Simulation summary

Q: What does HSE06-D3(BJ)//r²SCAN+rVV10 give for the reaction SbH2* → SbH* + H* (decomposition of an adsorbed fragment; the group's H moves to a surface Si atom that is three or more bonds from its site, and its Sb atom bonds to a surface Si atom that is bonded to its site) at the two atoms of one dimer (Si-SbH2 and Si-H) on otherwise clean silicon (001)-(2×1) surface (lateral cell area of 2.36 nm²) (remark: r2SCAN+rVV10 missed its lab check on barriers; a bare dimer is flat rather than buckled in some state; a spin crossing wasn't calculated; its electronic state is in doubt; the forward barrier counts from a state in which a bond has already changed)?
A: The energy barrier measured from an intermediate is 0.74 eV and the back-reaction barrier (largest minimum-to-saddle climb) is 0.75 eV.

Task: estimate the rev-vdW-DF2//r²SCAN+rVV10 result for the reaction O-Cu(dmap)* + HCOOH → O-Cu(O2CH)* + Hdmap (co-reactant's ligand exchange; following O-H* + Cu(dmap)2 → O-Cu(dmap)* + Hdmap; the grafted Cu is bonded to one O and one OH of the surface; dmap = 1-dimethylamino-2-propoxo) on α-cristobalite SiO2(101) with 4.9 single Si-OH groups per nm² (lateral cell area of 1.63 nm²) (remark: r2SCAN+rVV10 missed its lab check on barriers; a barrierless path may exist; the reference surface relaxed to a lower form).
Answer: forward reaction barrier from the adsorbed state 0.15 eV and transition-state energy relative to the separated reactants -0.68 eV

Q: What does r²SCAN+rVV10 give for the etch step (*Ge)3GeH + N2O(g) → (*Ge)2GeH-O-*Ge + N2(g) (N2O inserting O into the Ge-Ge back bond) on Ge(111), with one H on each top Ge atom (1.25 nm² cell) (remark: this method missed its lab check on barriers; a lower path may exist)?
A: The ΔE‡ relative to the adsorbed reactants is 2.15 eV, the transition-state energy relative to the separated reactants is 2.01 eV, the activation energy of the reverse reaction starting from the adsorbed products is 4.24 eV and the overall activation energy (maximum energy rise from any state to any later state, desorption included) is 2.15 eV.

Q: What does HSE06-D3(BJ)//r²SCAN+rVV10 give for the reaction O-In(acac)2* + H2O → O-In(OH)(acac)* + Hacac (co-reactant's ligand exchange; following O-H* + In(acac)3 → O-In(acac)2* + Hacac; the grafted In is bonded to two O of the surface) on amorphous InGaZnO4 surface bearing 6.9 OH groups per nm² (lateral cell area of 1.16 nm²) (remark: r2SCAN+rVV10 missed its lab check on barriers; a higher saddle may lie on the way; one patch of a glass that a learned potential made)?
A: The forward activation energy, maximum minimum-to-transition-state rise is 1.07 eV.